Computed values

[DFT-HSE06] CdI2-type MgBr2 (P-3m1), 2D form, 2 ML: conduction band minimum below the vacuum level = 2.27 eV
[DFT-r2SCAN] CsBaI3 (Pnma), (010) surface, 10.5 Å film: conduction band minimum below the vacuum level = 1.88 eV
[rev-vdW-DF2] GeSb2Se4 (R3m), 2D form, thickness 1 layer (remark: doubtful): conduction band minimum below the vacuum level = 4.97 eV
[HSE06@PBE] PbSnS2, 2D form (remark: doubtful): conduction band minimum below the vacuum level = 2.27 eV